First-principles data

RPBE on r2SCAN geometries run on Si3N4, recoiling Si atom, β-Si3N4 structure, bonded to 4 N, 182-atom cell at 0 K, kicked about 3° off [-1010], 55° from pointing at a bonded neighbour, on a line that passes 0.9 Å from the N atom 3.2 Å ahead, one trajectory after a recoil of 74 eV (remark: not checked against measurements) finished: stored defect energy after relaxation = 16.24 eV